Simulation summary

Formula & Functional & Remark & Calculated Tauc gap [eV] \\
\hline
amorphous Ge–Si–Sb–Se (27 at.% Ge, 22 at.% Si, 12 at.% Sb and 39 at.% Se) & r²SCAN with HSE06's shift & a learned potential made the glass; this method failed a lab check: Tauc gap, between like materials & 0.873 \\